DFT results

Compound, Space group, Case, observed, Method, Remark, Result
Sn2Ge2Se3Te, "Pm, monoclinic", +3% uniaxial strain along [010], -, r²SCAN+rVV10, -, unit cell dimension a 4.596 Å; length of lattice vector b 4.146 Å; cell length c 11.38 Å; calculated density 5.724 g/cm3; nearest-neighbor distance averaged over all atoms 2.655 Å; smallest first-neighbour distance of germanium 2.545 Å
HgPbF6, R-3, -, -, AM05, without LO-TO splitting, highest-frequency Γ mode without LO–TO splitting 494 1/cm
rubidium lithium scandium arsenide RbLi2ScAs2, "P-3m1, trigonal", -, -, DFT (PBEsol), -, θ_D from the mean sound velocity 301.3 K
In2Al3As2Sb3, "R3m, rhombohedral", "-4.5% biaxial strain in the (0001) plane, other dimensions held", -, GW (G0W0@r²SCAN), -, calculated E_g 1.49 eV
indium aluminum nitride InAlN2, "R3m, rhombohedral", -1.5% biaxial strain in the (10-10) plane, "Al0.5In0.5N (alloy, wurtzite, P63mc): optical gap = 2.56 eV (film, sputtered on sapphire, degenerate n-type 10^20-10^21 cm-3, Burstein-Moss shifted)", hybrid DFT (HSE06), -, calculated E_g^dir 2.001 eV
ZnIn2SiN4, I-42m, -, -, PET-MAD-S 1.6 (machine-learned potential), -, average volume per atom 12.7 Å³/atom
vanadium tungsten molybdenum silicide V2WMoSi4, "Pmm2, orthorhombic", -, -, DFT (PBEsol), -, ΔH_f -0.30 eV atom⁻¹
In2Sb2S3Se3, "R3m, rhombohedral", -, -, HSE06+D3(BJ), -, calculated E_g^dir 1.349 eV
rubidium magnesium antimonide RbMg4Sb3, "P4/mmm, tetragonal", at 8 GPa, -, vdW-DF2, -, softest optical mode frequency at q = 0 (negative if unstable) 65.87 1/cm
copper silicide Cu4Si, "Cmmm, orthorhombic", -, -, hybrid DFT (HSE06), -, average volume per atom 13.3 Å³/atom
Ca2ZnCd3Ga2Al2, "C2, monoclinic", +2.25% shear strain between [001] and [010], -, DFT (r2SCAN), -, softest optical mode frequency at q = 0 (negative if unstable) 53.48 1/cm
W-Ir-Cu compound W2IrCu, "I4/mmm, tetragonal", -, -, DFT (PBEsol), -, bulk modulus K 300 GPa